Relaxed structures from a DFT study of these cases:
- an O vacancy with added H near the interface of amorphous La2O3 on amorphous HfO2
- an O vacancy near the interface of amorphous La2O3 on amorphous HfO2

They can include metastable forms and reference structures, such as a clean host or a free molecule. Learned potentials proposed many of the starting structures, and made any amorphous part.

A periodic cell (HHf40La36O133, net moment 1 μB), relaxed in r2SCAN:
210
Lattice="11 0 0 0 11 0 0 0 24.8596" pbc="T T T"
La 1.972 9.174 0.093
La 1.224 4.724 0.306
O 4.435 6.172 0.299
Hf 9.669 7.127 0.349
O 8.28 2.188 0.362
O 0.59 7.362 0.871
La 7.614 10.565 0.918
O 0.716 10.84 0.869
La 4.374 1.952 1.1
O 8.866 8.536 1.445
O 0.322 3.047 1.499
La 7.576 4.362 1.471
O 5.91 8.575 1.587
O 9.49 5.645 1.73
O 2.899 8.565 2.058
O 6.015 0.61 2.267
O 3.775 3.806 2.379
La 4.052 6.021 2.86
La 0.762 0.796 2.967
O 3.254 0.845 3.124
O 6.389 5.721 3.066
La 4.565 9.794 3.229
La 0.816 7.96 3.341
O 9.49 0.16 3.399
La 7.708 7.717 3.414
O 8.151 3.466 3.543
La 10.6 4.28 3.672
O 1.592 5.854 3.748
La 7.566 1.224 4.028
O 0.973 2.59 4.528
La 3.463 2.782 4.533
O 9.746 7.844 4.461
O 6.625 9.436 4.514
O 1.118 10.025 4.473
O 3.897 8.17 4.965
O 4.294 4.945 5.059
O 5.771 2.267 5.297
La 6.624 4.509 5.286
La 9.889 10.072 5.688
O 7.338 6.664 5.808
O 9.997 4.37 5.868
O 8.514 0.929 6.207
La 2.667 10.463 6.236
La 2.627 6.398 6.337
O 0.694 7.667 6.489
La 5.699 8.232 6.54
La 9.618 6.568 6.618
O 2.82 1.913 6.731
La 0.468 2.611 6.891
O 5.091 10.451 7.129
O 0.594 10.839 7.185
La 6.592 1.224 7.438
O 1.669 4.534 7.645
O 9.102 8.835 7.635
O 3.084 8.676 7.823
O 4.332 5.822 7.905
O 6.508 3.523 8.001
La 3.918 3.49 8.225
La 0.665 8.816 8.543
O 9.65 6.104 8.955
O 5.936 8.109 9.094
O 0.449 2.332 9.274
La 4.378 9.935 9.379
O 7.435 0.239 9.542
O 4.448 1.359 9.516
La 7.772 4.834 9.603
La 8.083 8.902 9.681
La 0.569 4.927 9.912
La 3.99 6.584 9.998
O 1.728 7.076 10.022
O 2.118 10.284 10.003
La 9.67 0.998 10.234
O 2.933 3.996 10.373
O 10.255 9.65 10.386
La 2.13 1.448 10.599
O 9.334 3.525 10.59
O 6.066 4.069 11.167
La 6.018 1.76 11.312
O 3.942 8.552 11.569
O 7.806 6.048 11.729
La 1.327 8.858 11.774
O 0.106 1.302 12.215
O 8.289 1.382 12.177
O 3.767 1.532 12.338
O 7.71 9.653 12.307
O 0.962 4.63 12.435
O 4.453 5.846 12.385
O 10.796 7.093 12.357
La 9.791 3.267 12.88
La 3.186 3.836 12.854
Hf 6.383 5.187 12.862
La 8.678 7.742 13.093
Hf 4.242 7.697 13.341
O 2.022 10.647 13.298
H 7.303 3.441 13.45
Hf 8.052 0.079 13.639
O 6.019 0.773 13.611
O 2.24 7.481 13.582
O 6.239 7.241 13.684
Hf 0.749 6.178 13.818
Hf 3.858 0.363 14.023
O 9.873 9.915 14.149
Hf 0.428 0.557 14.161
O 4.408 9.434 14.427
O 9.593 1.535 14.541
O 1.309 2.31 14.607
O 5.412 4.516 14.633
O 10.612 4.587 14.736
O 7.928 5.861 14.782
Hf 6.212 2.512 14.923
O 2.417 5.028 14.892
O 4.14 2.073 15.016
O 10.332 7.265 15.024
O 7.645 8.975 15.444
O 4.455 7.07 15.501
O 7.496 0.811 15.662
Hf 6.567 7.119 15.754
O 2.712 10.905 15.912
O 8.094 3.401 16.045
Hf 1.132 3.726 15.986
Hf 9.367 5.418 16.148
Hf 9.706 8.921 16.065
O 10.992 0.059 16.218
Hf 4.13 4.917 16.159
O 5.114 0.06 16.44
Hf 3.956 9.094 16.417
Hf 9.288 1.456 16.657
O 5.429 3.029 16.872
O 2.902 3.44 16.899
O 0.391 5.673 16.899
O 8.661 7.18 17.031
Hf 6.829 10.291 17.017
Hf 3.762 1.545 17.178
O 10.688 2.915 17.168
O 5.947 5.595 17.249
O 2.225 8.379 17.174
O 5.764 8.471 17.215
O 8.826 10.455 17.428
Hf 1.45 10.349 17.556
O 3.351 6.061 17.66
O 10.844 8.936 17.733
Hf 7.109 3.666 17.846
O 1.855 1.377 18.064
O 8.76 4.886 18.068
O 7.909 1.832 18.188
Hf 1.42 6.615 18.304
O 3.502 10.309 18.259
O 1.424 4.526 19.011
Hf 4.851 6.268 18.989
O 6.252 10.34 18.972
O 10.121 1.054 19.141
O 4.613 1.696 19.137
Hf 0.576 2.642 19.171
Hf 8.885 6.521 19.201
O 8.477 8.508 19.211
Hf 9.853 10.014 19.326
O 0.937 10.291 19.565
O 6.855 6.524 19.676
O 10.856 6.965 19.654
O 4.452 4.569 19.843
O 7.031 3.43 19.855
Hf 4.474 10.796 19.942
O 2.716 6.66 20.104
O 4.789 7.973 20.083
Hf 6.697 8.652 20.154
Hf 8.441 1.867 20.346
O 9.939 3.314 20.308
O 1.723 2.621 20.84
Hf 5.262 2.85 20.788
Hf 2.433 4.691 20.831
O 8.471 10.749 20.779
O 10.341 9.122 21.248
O 3.163 9.663 21.171
O 9.069 5.872 21.289
O 5.753 9.98 21.407
O 0.645 5.222 21.507
Hf 1.228 9.95 21.48
O 6.714 1.689 21.633
O 4.128 1.07 21.653
Hf 3.613 7.653 21.85
O 7.572 7.962 21.809
Hf 10.819 7.035 21.943
O 3.732 3.514 22.026
Hf 10.111 4.047 22.27
O 6.121 4.247 22.299
O 9.097 2.197 22.405
O 1.54 8.129 22.438
Hf 7.355 5.954 22.49
Hf 8.576 9.58 22.541
O 2.984 5.853 22.607
O 1.084 0.455 22.679
O 5.379 6.694 22.681
Hf 2.486 2.023 22.813
Hf 5 10.718 23.126
O 0.654 3.144 23.357
O 8.396 4.401 23.414
O 9.72 8.103 23.384
Hf 7.262 2.574 23.486
Hf 4.516 4.779 23.617
O 10.607 5.755 23.664
O 4.118 8.826 23.654
O 6.703 9.446 23.84
O 9.079 10.758 23.97
O 3.361 0.583 24.12
O 6.059 0.995 24.198
O 3.081 3.397 24.374
O 7.427 6.634 24.442
La 10.485 1.455 24.572
Hf 5.695 7.756 24.655
O 5.86 3.637 24.763

A periodic cell (HHf40La36O133, charge +3), relaxed in HSE06:
210
Lattice="11 0 0 0 11 0 0 0 24.8596" pbc="T T T"
La 2.018 9.278 0.034
O 4.452 6.243 0.245
Hf 9.645 7.199 0.232
O 8.288 2.235 0.332
La 1.13 4.802 0.418
O 0.581 7.505 0.671
La 7.6 10.62 0.9
O 0.79 10.909 0.929
La 4.529 2.049 1.006
La 7.659 4.39 1.352
O 8.99 8.621 1.449
O 6.001 8.656 1.505
O 0.235 3.039 1.564
O 9.507 5.755 1.676
O 2.901 8.598 2.037
O 6.015 0.687 2.317
O 4.086 3.691 2.495
La 3.973 5.987 2.639
O 6.371 5.806 2.842
O 1.477 5.669 2.868
La 0.819 0.735 3.039
La 0.688 7.883 3.026
La 4.632 9.782 3.16
La 7.814 7.671 3.251
O 8.103 3.538 3.497
O 9.543 0.383 3.567
La 10.599 4.184 3.632
O 3.238 0.642 3.707
La 7.54 1.307 4.128
O 9.84 7.64 4.439
O 6.997 9.589 4.371
O 0.963 9.815 4.426
O 1.017 2.585 4.542
La 3.462 2.841 4.596
La 6.442 4.687 4.913
O 4.101 5.202 4.909
O 4.168 8.445 5.051
La 9.783 9.994 5.543
O 7.325 6.638 5.585
O 5.838 2.515 5.653
O 10.172 4.201 5.97
La 2.681 10.566 6.011
O 8.471 0.881 6.303
La 2.968 6.759 6.444
La 6.202 8.613 6.354
O 2.737 1.914 6.641
La 9.554 6.369 6.568
La 0.362 2.327 6.852
O 0.741 7.055 6.913
O 5.108 10.581 7.135
O 0.454 10.836 7.066
O 8.734 8.643 7.393
La 6.656 1.22 7.591
O 2.81 8.867 7.615
O 3.861 5.435 8.046
La 3.787 3.162 8.402
La 0.601 8.789 8.456
O 5.728 7.998 8.723
O 1.443 2.99 8.857
O 9.104 6.118 8.925
La 4.188 9.775 9.215
O 6.363 2.939 9.343
La 7.938 8.079 9.495
O 4.069 1.097 9.631
O 7.15 0.007 9.683
O 1.926 7.112 10.011
O 1.859 10.264 9.998
La 8.134 4.421 10.077
La 4.414 6.365 10.128
La 0.953 4.967 10.173
O 10.04 9.064 10.392
O 10.107 3.31 10.533
O 3.243 4.115 10.617
La 9.276 0.196 10.674
La 1.941 1.345 10.755
O 6.804 6.206 11.029
La 5.838 1.391 11.124
O 4.061 8.475 11.527
La 1.49 8.688 11.721
O 10.982 0.884 12.262
O 8.159 1.553 12.322
O 10.933 6.976 12.349
O 8.055 9.856 12.292
O 3.704 1.502 12.353
O 8.488 4.821 12.423
O 1.163 4.592 12.511
O 4.618 5.802 12.521
H 7.217 2.736 12.626
La 10.091 3.145 12.883
O 6.38 3.246 12.862
La 3.378 3.836 12.951
Hf 6.678 5.417 13.039
La 8.952 7.86 12.993
Hf 4.343 7.684 13.341
O 2.071 10.581 13.281
O 2.342 7.436 13.593
O 6 0.708 13.691
O 6.413 7.427 13.66
Hf 8.049 0.144 13.817
Hf 0.849 6.144 13.907
Hf 3.847 0.341 14.063
Hf 0.479 0.387 14.242
O 9.95 9.806 14.223
O 4.404 9.421 14.436
O 9.587 1.399 14.599
O 1.23 2.261 14.569
O 5.476 4.522 14.667
O 10.67 4.564 14.748
O 7.895 5.927 14.805
O 2.46 5.019 14.933
O 4.141 2.128 14.976
Hf 6.151 2.5 14.98
O 10.323 7.245 14.984
O 7.654 9.144 15.431
O 4.569 7.082 15.483
O 7.453 0.935 15.745
Hf 6.654 7.267 15.776
O 2.665 10.921 15.877
O 8.067 3.456 15.987
Hf 1.168 3.676 15.985
Hf 9.394 5.427 16.103
Hf 9.699 8.915 16.129
Hf 4.184 4.964 16.183
O 10.992 0.041 16.28
O 5.074 0.098 16.394
Hf 3.957 9.119 16.418
Hf 9.322 1.477 16.727
O 5.463 3.01 16.878
O 2.953 3.466 16.899
O 0.412 5.695 16.865
O 8.625 7.229 16.971
Hf 6.802 10.392 17.06
Hf 3.753 1.571 17.217
O 10.689 2.96 17.166
O 2.229 8.413 17.169
O 5.784 8.558 17.218
O 5.961 5.618 17.292
O 8.816 10.47 17.428
O 3.38 6.119 17.648
Hf 1.457 10.362 17.588
Hf 7.129 3.737 17.834
O 10.853 8.943 17.777
O 1.843 1.429 18.03
O 8.782 4.946 18.029
O 7.899 1.885 18.184
O 3.504 10.376 18.23
Hf 1.432 6.616 18.297
O 1.433 4.549 19.002
Hf 4.854 6.285 19.011
O 6.246 10.402 18.99
O 10.094 1.107 19.059
O 4.59 1.729 19.139
Hf 0.575 2.677 19.184
Hf 8.893 6.549 19.217
O 8.479 8.53 19.203
Hf 9.844 10.059 19.325
O 10.864 6.973 19.645
O 0.917 10.405 19.573
O 6.859 6.549 19.719
O 7.016 3.473 19.835
O 4.427 4.585 19.847
Hf 4.46 10.832 19.953
O 2.727 6.686 20.084
O 4.79 8.016 20.053
Hf 6.696 8.687 20.146
Hf 8.432 1.916 20.324
O 9.94 3.338 20.306
Hf 5.251 2.89 20.784
Hf 2.437 4.721 20.829
O 8.484 10.809 20.764
O 1.704 2.655 20.862
O 3.139 9.694 21.118
O 10.354 9.173 21.213
O 9.079 5.914 21.262
O 5.736 10.009 21.394
O 0.648 5.242 21.507
Hf 1.222 10.007 21.478
O 6.711 1.727 21.616
O 4.124 1.102 21.65
Hf 3.612 7.711 21.813
O 7.58 8.027 21.796
Hf 10.842 7.066 21.91
O 3.72 3.536 22.044
Hf 10.131 4.072 22.28
O 6.106 4.292 22.27
O 9.096 2.231 22.394
Hf 7.351 5.998 22.425
O 1.548 8.183 22.413
Hf 8.584 9.647 22.526
O 3.008 5.904 22.553
O 1.124 0.461 22.745
O 5.391 6.756 22.651
Hf 2.462 2.087 22.855
Hf 5.021 10.789 23.106
O 9.718 8.15 23.302
Hf 7.287 2.623 23.435
O 0.638 3.153 23.395
O 8.383 4.447 23.381
Hf 4.494 4.838 23.582
O 10.588 5.79 23.643
O 4.138 8.903 23.62
O 6.729 9.525 23.811
O 9.114 10.766 23.999
O 3.413 0.668 24.143
O 6.1 1.043 24.198
O 3.07 3.505 24.426
O 7.463 6.706 24.385
La 10.496 1.475 24.613
Hf 5.727 7.819 24.582
O 5.874 3.69 24.726

A periodic cell (HHf40La36O133, charge +3), relaxed in HSE06:
210
Lattice="11 0 0 0 11 0 0 0 24.8596" pbc="T T T"
La 2.031 9.301 0.041
O 8.288 2.214 0.335
O 4.455 6.218 0.265
Hf 9.662 7.201 0.251
La 1.178 4.806 0.387
O 0.587 7.529 0.675
La 7.61 10.603 0.9
O 0.8 10.929 0.933
La 4.528 2.025 1.027
La 7.642 4.408 1.329
O 0.256 3.059 1.51
O 6 8.643 1.518
O 8.978 8.614 1.45
O 9.515 5.752 1.677
O 2.91 8.641 2.033
O 6.017 0.651 2.311
O 4.05 3.677 2.492
La 3.995 5.965 2.688
O 1.512 5.704 2.86
O 6.391 5.794 2.868
La 0.837 0.741 3.044
La 0.719 7.91 3.039
La 4.644 9.766 3.193
La 7.818 7.68 3.285
O 8.091 3.503 3.414
O 9.568 0.332 3.522
La 10.582 4.243 3.534
O 3.247 0.628 3.728
La 7.578 1.291 4.085
O 9.857 7.643 4.426
O 7.004 9.576 4.438
O 0.986 9.831 4.439
O 1.001 2.641 4.498
La 3.494 2.817 4.615
La 6.534 4.652 4.926
O 4.153 5.14 4.952
O 4.182 8.354 5.035
O 5.866 2.465 5.52
O 7.35 6.645 5.595
La 9.807 9.997 5.558
O 9.968 4.243 5.779
La 2.704 10.56 6.044
O 8.616 0.978 6.27
La 2.973 6.72 6.434
La 6.203 8.57 6.411
La 9.583 6.387 6.567
O 2.71 1.849 6.651
La 0.219 2.426 6.687
O 0.762 7.143 6.859
O 5.152 10.577 7.117
O 0.494 10.801 7.083
O 8.723 8.636 7.376
La 6.711 1.272 7.521
O 2.968 8.806 7.676
O 1.282 3.782 8.148
O 3.959 5.52 8.124
La 3.581 3.225 8.361
La 0.714 8.858 8.427
O 5.834 8.016 8.904
O 6.572 3.018 9.049
O 9.186 6.065 8.966
La 4.331 9.923 9.245
La 8.102 8.098 9.537
O 7.172 0.121 9.645
O 4.117 1.217 9.616
La 0.762 5.028 9.996
O 1.994 10.269 9.997
La 8.039 4.418 10.12
La 4.28 6.593 10.074
O 1.945 7.122 10.076
O 10.145 9.201 10.274
O 10.079 3.31 10.479
O 2.733 3.656 10.544
La 9.264 0.31 10.554
La 2.07 1.258 10.964
La 5.899 1.693 11.109
O 7.448 6.434 11.449
O 4.03 8.624 11.554
O 5.815 3.935 11.706
La 1.385 8.748 11.705
O 8.195 1.632 12.233
O 10.967 0.829 12.272
O 8.09 9.935 12.264
O 3.815 1.543 12.396
O 10.804 7.076 12.397
O 1.142 4.744 12.486
O 4.496 5.995 12.465
H 7.878 3.211 12.633
La 10.319 3.112 12.845
La 3.412 3.901 12.835
O 8.174 4.141 12.757
Hf 6.498 5.393 12.984
La 8.754 7.901 13.074
Hf 4.275 7.819 13.348
O 2.113 10.693 13.25
O 2.268 7.592 13.638
Hf 8.129 0.294 13.719
O 6.062 0.947 13.707
O 6.291 7.428 13.728
Hf 0.821 6.215 13.87
Hf 3.865 0.41 14.098
Hf 0.468 0.386 14.273
O 9.934 9.87 14.269
O 1.227 2.291 14.493
O 4.5 9.517 14.521
O 9.665 1.496 14.584
O 5.495 4.297 14.554
O 10.636 4.614 14.703
O 7.879 5.948 14.78
O 2.479 5.025 14.885
O 10.294 7.264 15.047
O 4.031 2.156 15.066
Hf 6.135 2.313 15.298
O 4.484 7.066 15.485
O 7.65 9.06 15.48
O 7.608 0.8 15.708
Hf 6.598 7.245 15.791
Hf 1.139 3.719 15.922
O 2.713 10.867 15.909
O 7.937 3.334 16.051
Hf 4.169 4.911 16.137
Hf 9.399 5.514 16.076
Hf 9.68 8.936 16.149
O 0.011 0.063 16.312
O 5.283 0.519 16.44
Hf 3.866 9.018 16.422
Hf 9.324 1.477 16.771
O 0.425 5.664 16.849
O 2.857 3.494 16.928
O 5.346 3.16 17.022
O 8.634 7.229 17.029
Hf 6.808 10.373 17.055
O 10.722 2.946 17.15
O 5.965 5.657 17.235
O 2.174 8.347 17.197
O 5.709 8.595 17.184
Hf 3.71 1.636 17.266
O 8.791 10.452 17.476
O 3.382 6.053 17.631
Hf 1.454 10.354 17.622
O 10.839 8.976 17.799
Hf 7.125 3.786 17.896
O 8.802 4.934 17.998
O 1.84 1.381 18.089
O 7.858 1.885 18.2
O 3.563 10.324 18.178
Hf 1.435 6.549 18.316
O 10.079 1.107 19.026
O 1.426 4.538 19.029
Hf 4.835 6.256 19.002
O 6.257 10.361 18.993
O 4.571 1.708 19.178
Hf 0.573 2.673 19.183
Hf 8.9 6.539 19.207
O 8.49 8.514 19.245
Hf 9.842 10.052 19.346
O 10.869 6.952 19.638
O 0.916 10.408 19.598
O 6.856 6.521 19.665
O 7.032 3.469 19.88
O 4.441 4.56 19.856
Hf 4.467 10.799 19.947
O 2.746 6.648 20.079
O 4.79 7.978 20.057
Hf 6.692 8.649 20.152
Hf 8.431 1.901 20.338
O 9.947 3.32 20.31
Hf 5.253 2.864 20.805
O 8.499 10.81 20.787
O 1.712 2.639 20.861
Hf 2.442 4.695 20.851
O 3.137 9.657 21.092
O 10.36 9.152 21.227
O 9.076 5.894 21.268
O 5.734 9.982 21.392
O 0.651 5.232 21.509
Hf 1.228 9.981 21.493
O 6.708 1.696 21.629
O 4.12 1.068 21.662
Hf 3.617 7.685 21.825
O 7.566 7.995 21.802
Hf 10.837 7.051 21.918
O 3.731 3.512 22.055
Hf 10.135 4.062 22.287
O 6.117 4.271 22.29
O 9.094 2.226 22.396
O 1.554 8.156 22.416
Hf 7.359 5.978 22.455
Hf 8.576 9.626 22.535
O 3.006 5.878 22.567
O 5.39 6.727 22.665
O 1.137 0.434 22.761
Hf 2.471 2.059 22.862
Hf 5.03 10.772 23.111
O 9.697 8.119 23.302
Hf 7.29 2.601 23.448
O 0.65 3.14 23.379
O 8.394 4.431 23.406
Hf 4.505 4.816 23.596
O 10.6 5.78 23.648
O 4.142 8.882 23.615
O 6.733 9.502 23.814
O 9.124 10.749 23.993
O 3.423 0.64 24.156
O 6.105 1.024 24.204
O 3.079 3.473 24.425
O 7.452 6.684 24.407
La 10.499 1.478 24.62
Hf 5.721 7.801 24.603
O 5.868 3.663 24.735

A periodic cell (HHf40La36O133, charge +2, net moment 1 μB), relaxed in HSE06:
210
Lattice="11 0 0 0 11 0 0 0 24.8596" pbc="T T T"
La 2.013 9.287 -0.001
Hf 9.653 7.187 0.221
O 8.302 2.259 0.343
O 4.478 6.249 0.256
La 1.143 4.806 0.408
O 0.596 7.49 0.647
La 7.632 10.624 0.918
O 0.785 10.91 0.905
La 4.521 2.068 1
La 7.648 4.419 1.356
O 9.024 8.593 1.474
O 6.017 8.664 1.511
O 0.268 3.035 1.554
O 9.544 5.72 1.644
O 2.894 8.613 1.995
O 6 0.687 2.294
O 4.049 3.728 2.469
La 3.963 6.028 2.669
O 1.476 5.711 2.915
O 6.371 5.83 2.874
La 0.769 0.753 3.007
La 0.657 7.913 2.986
La 4.596 9.808 3.116
La 7.799 7.699 3.284
O 9.469 0.343 3.434
O 8.095 3.571 3.493
La 10.601 4.208 3.624
O 3.2 0.655 3.655
La 7.526 1.337 4.079
O 6.896 9.574 4.391
O 0.914 9.825 4.406
O 0.987 2.572 4.525
O 9.852 7.617 4.453
La 3.447 2.845 4.569
La 6.439 4.703 4.942
O 4.107 5.191 4.921
O 4.063 8.379 4.958
La 9.756 10.015 5.546
O 5.809 2.505 5.552
O 7.285 6.708 5.59
O 10.159 4.196 5.927
La 2.601 10.595 5.984
O 8.449 0.885 6.229
La 5.951 8.561 6.279
La 2.858 6.689 6.478
O 2.714 1.967 6.63
La 9.522 6.348 6.578
La 0.351 2.359 6.863
O 0.423 10.89 7.021
O 4.971 10.562 7.063
O 0.708 6.807 7.212
La 6.597 1.167 7.513
O 9.145 8.664 7.494
O 2.688 8.85 7.527
O 3.877 5.454 8.025
La 3.785 3.175 8.414
La 0.489 8.766 8.464
O 5.619 8.042 8.663
O 8.717 6.053 8.765
O 1.412 2.96 8.904
O 6.286 2.877 9.13
La 4.049 9.766 9.177
La 7.825 8.047 9.437
O 4.023 1.06 9.607
O 7.176 10.979 9.563
O 2 7.167 10.041
O 1.726 10.283 9.98
La 7.952 4.41 10.107
La 4.381 6.403 10.149
La 0.944 5.003 10.193
O 10.053 3.539 10.516
O 9.929 8.899 10.533
La 9.265 0.109 10.616
O 3.243 4.179 10.579
La 1.907 1.372 10.762
O 6.793 6.368 11.002
La 5.853 1.365 11.055
O 4.061 8.565 11.554
La 1.508 8.699 11.745
O 6.152 3.582 12.037
O 8.177 1.555 12.106
O 10.955 0.937 12.199
O 3.701 1.512 12.331
O 0.004 6.963 12.329
O 7.99 9.922 12.278
O 8.497 5.033 12.439
O 1.185 4.586 12.512
O 4.599 5.892 12.541
H 6.789 3.114 12.637
La 9.968 3.23 12.845
La 3.455 3.847 12.907
La 8.976 7.905 12.856
Hf 6.658 5.454 13.062
O 2.052 10.605 13.291
Hf 4.369 7.744 13.361
O 5.986 0.829 13.649
O 2.368 7.471 13.631
Hf 8.033 0.321 13.706
O 6.465 7.449 13.676
Hf 0.879 6.143 13.9
Hf 3.821 0.379 14.048
Hf 0.424 0.426 14.176
O 9.94 9.835 14.167
O 4.454 9.479 14.471
O 9.605 1.475 14.554
O 1.275 2.24 14.557
O 5.501 4.358 14.56
O 10.684 4.567 14.739
O 2.513 5.001 14.912
O 7.828 5.829 14.922
O 10.305 7.248 14.942
O 4.114 2.102 15.037
Hf 6.191 2.403 15.12
O 4.623 7.056 15.466
O 7.679 9.097 15.522
O 7.521 0.864 15.736
Hf 6.691 7.263 15.803
Hf 1.202 3.664 15.935
O 2.739 10.912 15.921
O 8.151 3.38 16.113
Hf 9.424 5.43 16.116
Hf 9.724 8.936 16.075
O 0.017 0.042 16.228
Hf 4.232 4.923 16.16
Hf 3.993 9.154 16.446
O 5.161 0.157 16.465
Hf 9.326 1.514 16.722
O 0.458 5.715 16.837
O 2.953 3.477 16.917
O 5.454 3.074 16.955
O 8.706 7.22 17.008
Hf 6.861 10.363 17.089
Hf 3.763 1.579 17.225
O 10.743 2.966 17.162
O 2.273 8.412 17.177
O 5.997 5.622 17.286
O 5.787 8.544 17.268
O 8.866 10.495 17.439
O 3.411 6.086 17.622
Hf 1.471 10.366 17.562
O 10.876 8.959 17.746
Hf 7.164 3.753 17.878
O 1.858 1.418 18.04
O 8.827 4.95 18.058
O 7.898 1.863 18.218
Hf 1.469 6.618 18.274
O 3.529 10.375 18.251
O 1.452 4.567 19.007
Hf 4.875 6.293 18.987
O 6.278 10.401 19.022
O 10.125 1.121 19.066
O 4.608 1.737 19.163
Hf 0.602 2.69 19.167
Hf 8.927 6.581 19.193
O 8.486 8.559 19.198
Hf 9.871 10.069 19.305
O 10.895 6.99 19.634
O 0.94 10.393 19.558
O 6.888 6.553 19.72
O 7.061 3.48 19.875
O 4.467 4.601 19.851
Hf 4.49 10.841 19.958
O 2.761 6.691 20.069
O 4.813 8.013 20.057
Hf 6.712 8.685 20.156
Hf 8.463 1.912 20.333
O 9.972 3.338 20.314
Hf 5.277 2.897 20.789
Hf 2.464 4.732 20.819
O 8.524 10.82 20.777
O 1.736 2.664 20.853
O 3.164 9.702 21.121
O 10.375 9.173 21.209
O 9.108 5.926 21.26
O 5.753 10.002 21.413
O 0.678 5.255 21.507
Hf 1.242 10.011 21.459
O 6.73 1.726 21.632
O 4.146 1.108 21.666
Hf 3.638 7.72 21.805
O 7.61 8.033 21.804
Hf 10.861 7.074 21.898
O 3.743 3.547 22.041
Hf 10.15 4.085 22.271
O 6.123 4.302 22.279
O 9.119 2.241 22.412
Hf 7.372 6.002 22.413
O 1.571 8.188 22.4
O 3.033 5.916 22.549
Hf 8.611 9.654 22.526
O 1.141 0.468 22.729
O 5.415 6.768 22.655
Hf 2.482 2.094 22.84
Hf 5.043 10.798 23.117
O 9.753 8.165 23.308
Hf 7.302 2.633 23.442
O 0.658 3.166 23.387
O 8.399 4.459 23.373
Hf 4.51 4.853 23.582
O 10.605 5.793 23.634
O 4.157 8.91 23.627
O 6.754 9.53 23.823
O 9.126 10.774 24.007
O 3.424 0.674 24.147
O 6.118 1.054 24.21
O 3.083 3.515 24.414
O 7.485 6.711 24.385
La 10.504 1.493 24.595
Hf 5.745 7.827 24.584
O 5.885 3.698 24.73
